| crystal | space group | system | method | remark | result |
|---|---|---|---|---|---|
| CoSi2 | Fm-3m, cubic | (111) cleavage through a layer of substitutional Cr on Co sites, fluorite (C1) structure, 2.05 Cr atoms/nm², i.e. 1 per 4 primitive cells of the cleavage plane, no net charge in the cell, fracture between atomic planes separated by 1.53 Å, both surfaces terminated by Si | RPBE on rescaled r2SCAN geometries | not checked against measurements | rigid ΔW_sep per Cr atom (doped minus pure crystal) -0.31 eV; peak cohesive stress in unrelaxed cleavage, approximated by the stress at r2SCAN's peak-stress opening 24.6 GPa; relative change in peak traction compared with the pure crystal, estimated at the r2SCAN peak opening -2.3 % |
| Co | P63/mmc | cleavage through a sheet of Cr on Co sites in the (0001) plane, 4.78 Cr per nm² or 1 per 4 primitive cells of the plane, neutral cell, cut between atomic planes 1.98 Å apart | r2SCAN+rVV10 on rescaled PBEsol geometries | not checked against measurements | rigid ΔW_sep per Cr atom (doped minus pure crystal) -0.16 eV; σ_max of the rigid traction–separation curve (estimated at the PBEsol peak position) 34.5 GPa; relative change in maximum cleavage stress compared with the pristine crystal, estimated at the PBEsol peak-stress separation -6.3 % |